* the reaction SiI2OCH3* → CH3O* + SiI2* on Si-terminated TaSi2(10-12): optB88-vdW//rev-vdW-DF2 (remark: the same calculation in rev-vdW-DF2 missed its lab check) barrier height from the adsorbed reactant to the transition state 0.24 eV
* α-SnO [P4/nmm], vacancy of O next to a vacancy of Sn, charge 0: DFT-r2SCAN (remark: such values missed their lab check) initial-state ΔEB(O 1s), defective minus perfect crystal, for a single atom 2.4 Å from the defect centre (lower signed value of 2 site types there) -0.40 eV, initial-state chemical shift of the oxygen 1s binding energy, referenced to the perfect lattice, for the atom with the higher value of 2 distinct kinds lying 2.4 Å from the centre of the defect -0.34 eV, initial-state ΔEB(O 1s), defective minus perfect crystal, for a single atom 3.1 Å from the defect centre (lower signed value of 2 site types there) -0.54 eV, oxygen 1s initial-state chemical shift in binding energy, referenced to the perfect lattice and averaged over the 2 atoms in the higher-valued of 2 distinct sets lying 3.1 Å from the centre of the defect 0.04 eV, O 1s initial-state CLS (binding-energy scale, perfect-crystal reference) of one atom at a distance of 4.8 Å from the defect centre 0.24 eV, O 1s initial-state CLS (binding-energy scale, perfect-crystal reference) of one atom at a distance of 5.1 Å from the defect centre -0.21 eV
* MoP [No. 187], unsupported (0001) film with a thickness of 1.43 nm, made, 9 atomic planes, top and bottom surfaces terminated by molybdenum: PBEsol on rescaled r²SCAN geometries (remark: not checked against measurements) energy per atom relative to the bulk crystal at 0 K (excess atoms referenced to Mo metal) 0.432 eV/atom, surface energy per nominal area at 0 K (excess atoms referenced to Mo metal) 3.49 J m⁻²
* CH3I(ads) on CoSi(100) with Co/Si termination: optB88-vdW//rev-vdW-DF2 (remark: the same calculation in rev-vdW-DF2 missed its lab check) E_ads (negative if bound) -1.05 eV, formation energy relative to CH4(g), HI(g) and H2(g) -0.42 eV
* the gas-phase dissociative ionization e⁻ + Mo(CO)5(N2) → Mo(CO)5 + N2⁺ + 2 e⁻: PBE0-D3(BJ)//ωB97X-D3(BJ) (remark: not checked against measurements) thermodynamic threshold (T = 0 K) 16.60 eV
* amorphous InGaZnO_x (In/Ga/Zn molar ratio 2/1/2), O atom (neighbours Ga at 1.95 Å (which has 5 O), Zn at 2.08 Å (4 O), In at 2.15 Å (4 O), In at 2.46 Å (6 O); 2.68 Å from the defect) at an O vacancy (charge +1; the missing O was bonded to 1 In, 1 Ga and 1 Zn; nearest metals Ga at 1.7 Å, Zn at 2.0 Å, In at 2.1 Å, In at 3.3 Å and Zn at 3.4 Å): DFT-r2SCAN (remark: a learned potential made the glass; the structure isn't a minimum in HSE06; this form is never the stable one in HSE06) site-projected s spin magnetisation (PAW sphere) 0.006 electrons, p-projected spin density integrated over the atomic PAW sphere 0.080 electrons
* the reaction CH3N(CH)CH2CN(CH3)CH3* + O* → CH3N(C)CH2CN(CH3)CH3* + OH* on Ni(111): rev-vdW-DF2 (remark: a lower path, on which other bonds change too, may exist) C-H bond length in the transition state (breaking bond) 1.38 Å, transition-state H–O distance for the bond being formed 1.31 Å, abs(ν_imag) at the TS, rigid slab 1578 cm^-1, net charge on the adsorbate at the saddle point (Bader partitioning) -1.27 e, ZPE(TS) − ZPE(reactant state) -0.17 eV
* α-quartz SiO2, Cu_Si, total magnetic moment 4 μB for q = +1 and 3 μB for q = 0: DFT-HSE06 (remark: the same atoms are lower as another defect; the carrier changes its orbital on the way; a real capture probably passes through an excited state; such barriers missed their lab check, and real ones can be far lower) activation barrier for capture of a hole at charge 0, Marcus model 0.05 eV
* amorphous InGaZnO_x (In/Ga/Zn molar ratio 4/2/3), Ga atom (bonded to 5 O; 3.74 Å from the defect) at an O vacancy holding one H (charge -1; as H on metal; the missing O was bonded to 3 In and 1 Zn; nearest metals In at 2.2 Å, In at 2.2 Å, Zn at 2.3 Å, In at 2.3 Å and Ga at 3.2 Å): LAK on r²SCAN geometries (remark: such values missed their lab check; a learned potential made the glass; it may ionize in a larger cell; metals trap two of the electrons, and in HSE06 such forms are almost never as stable as charge +1) ⁷¹Ga quadrupole coupling constant (C_Q) -8.0 MHz
* diamond-cubic Ge [Fd-3m], Cu on Ge's site, net spin 2 μB at charge -1 and 1 μB at charge -2: HISS (remark: the spin is unsure; such barriers missed their lab check, and real ones can be far lower) electron capture barrier from Marcus theory (initial charge state -1) 0.68 eV
* gaseous Zr(SiH3)4, name: tetrakis(silyl)zirconium: ωB97M-V//ωB97X-D3(BJ) (remark: not checked against measurements) IP_vert 8.96 eV, adiabatic ionization energy (rearranged cation) 6.24 eV, vertical electron affinity EA_v 2.27 eV, adiabatic EA 2.63 eV, vertical photodetachment energy of the anion 2.81 eV
* diffusion of the Ru self-interstitial along the coincidence interface of RuAl(110) with Ti(0001), domain matching at 10:18 surface unit cells, 5.3° twist, Ti carrying strains of -2.2% and -4.2%: RPBE (remark: the same calculation in r2SCAN missed its lab check; an idealized interface) E_segr vs the same defect in bulk RuAl (<0 = bound) -4.05 eV
* Ti2Ag [No. 139], r2SCAN-relaxed structure: DFT-HSE06 a-axis ρ₀λ figure of merit in the constant-mean-free-path approximation 18.8 ×10⁻¹⁶ Ω m², c-axis ρ₀λ figure of merit in the constant-mean-free-path approximation 11.6 ×10⁻¹⁶ Ω m², resistivity times electron mean free path (same λ for all states, from the directional mean of the conductivity) 15.6 ×10⁻¹⁶ Ω m²
* a free-standing (010) film of 6 cation layers cut from monoclinic (P21/c) ZrO2, with 4 H2O taken up on each face per 27 Å² cell: r²SCAN on r²SCAN+rVV10 geometries (remark: not checked against measurements; some molecules are loosely bound and turn easily; sensitive to the arrangement of H) absolute electrostatic potential energy difference between the vacuum regions on either side of the slab 0.02 eV
* CH3NHCH* → CH3NHC* + H* on Ru(0001): rev-vdW-DF2 C-H bond length in the transition state (breaking bond) 1.46 Å, abs(ν_imag) at the TS, rigid slab 708 cm^-1, net charge on the adsorbate at the saddle point (Bader partitioning) -0.31 e, ZPE(TS) − ZPE(reactant state) -0.12 eV
* clean Cu(111), reaction imidazole → N2C3H3* + H* (by N-H scission), surface cell area 0.88 nm²: optB88-vdW//r²SCAN+rVV10 (remark: not checked against measurements) adsorbed-product state energy with respect to the isolated reactants (with annealing of the surface) -0.14 eV
* Pca2₁ Hf0.5Zr0.5O2 with 18.8% Bi on cation sites, compensated by vacancies on 4.69% of O sites, σ = 0, single SQS configuration, Hf13Zr13Bi6O61: r²SCAN+rVV10 mass per unit volume 8.500 g/cm3, effective polar phonon frequency 265 cm^-1
* Σ17 (530)[001] symmetric tilt grain boundary in bcc Mo: PBEsol + Landauer transport (remark: the same calculation in r2SCAN missed its lab check) specific resistance (resistance × area) 0.815 fΩ m², mean electron reflectance 50.2 %, conductance per area from the Landauer formula 0.6157 ×10¹⁵ S/m²
* Janus 2H MoSSe monolayer (no substrate) with substitutional N_Se: DFT-HSE06 upper end of the range of stable charges 0.00 e, smallest stable q (signed) -1 e
* NH2 adsorbed on a free monolayer of h-BN, coverage 0.74 per nm², intact: r²SCAN+rVV10 total Bader charge summed over the adsorbate atoms, net of nuclear charge -0.02 e, E_vac(after adsorption) − E_vac(before adsorption) -0.01 eV, size of the Hirshfeld-partitioned spin moment on the adsorbed species 0.94 μ_B
* low-density a-InGaZnO4 (ρ = 5.53 g/cm³), O atom (bonded to 1 In, 1 Ga and 1 Zn; 2.86 Å from the defect) at interstitial H (charge -1; as H on metal; nearest metals Zn at 1.8 Å, In at 1.9 Å, Ga at 2.6 Å, Zn at 2.7 Å and Ga at 3.4 Å): DFT-r2SCAN (remark: such values missed their lab check; a learned potential made the glass; usually not the lowest form at this charge) oxygen-17 quadrupolar coupling C_Q 5.30 MHz, quadrupolar asymmetry 0.81
* elementary step CHOH* → CH* + OH* on NiSi(111) with mixed Ni/Si termination: rev-vdW-DF2 (remark: not checked against measurements) energy change of the surface reaction, each species adsorbed on its own -1.66 eV
* Ta [No. 229], under [100] uniaxial tensile stress: DFT-r2SCAN separation of the neighboring tantalum atoms pulled apart most under tensile loading to 12.5% strain 3.716 Å, separation of the neighboring tantalum atoms pulled apart most under tensile loading to 15% strain 3.798 Å, separation of the neighboring tantalum atoms pulled apart most under tensile loading to 16.4% strain 3.845 Å, separation of the neighboring tantalum atoms pulled apart most under tensile loading to 17.5% strain 3.881 Å, separation of the neighboring tantalum atoms pulled apart most under tensile loading to 18.1% strain 3.901 Å, separation of the neighboring tantalum atoms pulled apart most under tensile loading to 18.8% strain 3.922 Å
* amorphous HfO2 with 6.7 F per nm², ligand transfer F* + Zn(C2H5)2 → C2H5* + ZnF(C2H5), which hands C2H5 to a top Hf atom (originally bonded to 5 F and 1 O), 1.19 nm² cell: ωB97M-V//r²SCAN+rVV10 (remark: not checked against measurements; one patch of a glass that a learned potential made; the surface is metastable, as it has a lower form) adsorption energy before reaction (negative if bound) -1.15 eV, E_rxn, isolated reactants to isolated products 1.04 eV, energy change from the separated reactants to the products as adsorbed, desorption not included -0.24 eV, energy to desorb the gaseous product 1.28 eV
* dissociation of an isolated POBr molecule into PO and Br⁻ upon capture of a free electron: ωB97M-V//ωB97X-D3(BJ) (remark: not checked against measurements) thermodynamic threshold (T = 0 K) -0.18 eV
* OH-terminated amorphous Al2O3 (7.2 OH nm⁻²), reaction O-H* + AlMe3 → O-AlMe2* + CH4 (AlMe3 = trimethylaluminium) at a full inhibitor layer of bis(dimethylamino)dimethylsilane (bound by SiMe2(NMe2)2 + H* → SiC4H12N* + C2H7N; 1.8 per nm²), surface cell area 1.11 nm²: HSE06-D3(BJ)//r²SCAN+rVV10 (remark: not checked against measurements; one patch of a glass that a learned potential made; the slab has a lower form) apparent barrier (transition state vs. separated reactants) -0.56 eV, barrier height measured from the adsorbed state 1.13 eV, ΔE‡ shift of the TS level by the inhibitor (inhibited − uninhibited, best site on each) 0.89 eV, reaction energy before product desorption, relative to the separated reactants -2.52 eV, ΔE, separated reactants → separated products -2.33 eV
* capture of a free electron by vapor-phase ZrCl4(PH3) with dissociation to ZrCl4⁻ + PH3: ωB97M-V//ωB97X-D3(BJ) (remark: not checked against measurements) thermodynamic threshold (T = 0 K) -1.32 eV
* TiC [No. 225], Pt_C: optB86b-vdW on r²SCAN geometries (remark: not checked against measurements) solution energy of Pt relative to bulk Pt and diamond 4.74 eV
* gas-phase reaction BiH2(NHtBu) → BiH2 + NHtBu: a collision-limit estimate on PBE0-D3(BJ) (remark: not checked against measurements) log10 of an upper bound on the high-pressure rate constant in s⁻¹ at 200 °C -1.4, log10 of an upper bound on the high-pressure rate constant in s⁻¹ at 300 °C 2.1, log10 of an upper bound on the high-pressure rate constant in s⁻¹ at 400 °C 4.6
* Fe in place of Ti paired with a vacancy of O at the head-to-tail 90° domain wall on (101) in tetragonal PbTiO3, charge +1, defect at (0.5, 0.5, 0.5) and (0.5, 0.5, 0) of the non-polar parent's cell, one defect per 89 Å² of wall: HSE06 on r²SCAN+rVV10 geometries (remark: not checked against measurements; the periodic cell distorts the wall's potential step; uncorrected for its images' field, which can attract the wall) defect–domain-wall binding energy (positive = attractive) 0.295 eV, magnitude of ΔE between the domains on either side of the wall 0.173 eV
* H-adsorbed Al(111) (θ = 21.8 H/nm², initially adsorbate-free surface), 0.83 nm² supercell: RPBE//r²SCAN+rVV10 (remark: a rebuilt layer, which a real surface needn't reach; r2SCAN+rVV10 missed its lab check on level shifts) electron work function 4.18 eV, shift in work function (ΔΦ) caused by the surface modification 0.16 eV
* 4H-SiC [No. 186], V_Si, 4H polytype, charge -3, spin 1/2, on the quasi-cubic site of Si, about Cs symmetry, nucleus: C with 4 Si at 1.88 to 1.91 Å, 2.91 Å from the atom with the most spin, mean of 2 alike: DFT-HSE06 isotropic ¹³C hyperfine coupling constant 16.5 MHz, ¹³C anisotropic hyperfine parameter b (A∥ = a + 2b) 4.45 MHz, spin-up minus spin-down electron count in the atom's Voronoi cell 0.039 electrons, l = 0 projected spin population in the atom's PAW sphere 0.003 electrons, p-projected spin magnetization within the atom's PAW sphere 0.022 electrons